Simulation summary

bare alpha-Al2O3 (0001), surface Al atom (bonded to 3 O, and to Cl of the adsorbate; 0.3 Å above the adsorbate-free surface's top heavy atom; one of 3 alike) beside reacted WCl6 (split into Cl5OW (with O from the slab, on Al) and Cl (on Al)), 0.73 nm⁻² coverage | PBEsol ΔSCF on r2SCAN+rVV10 geometries (remark: its lab check passed, but had no case like this; its calibration, in a metal, may not carry over; other products may be lower) | core-level Al 2p3/2 binding energy (from the vacuum level of the adsorbate-free surface, calibrated to one measured line) 78.45 eV
gaseous P(NEtMe)2(OH), name: bis(ethylmethylamino)(hydroxy)phosphine | ωB97M-V//ωB97X-D3(BJ) | change in the cation's energy on relaxing from the neutral's geometry -0.70 eV
amorphous phase of GeSe, reaction Ge-Ge + H2S → Ge-SH + H-Ge of one molecule with one Ge-Ge bond, minimum over the sampled bonds of this type | r2SCAN+rVV10 (remark: barely checked against measurements; a learned potential made the glass; probably about 0.2 eV too low, to judge by coupled cluster on molecules; includes a lasting rearrangement of the glass) | transition-state energy (relative to the free gas and the empty glass) 0.87 eV
gaseous LaEt2(NH2), name: amidodiethyllanthanum | r2SCAN-D4//ωB97X-D3(BJ) (remark: not checked against measurements) | vertical ionization energy 7.05 eV | adiabatic ionization energy 6.30 eV | adiabatic electron affinity 0.33 eV | anion vertical detachment energy 0.59 eV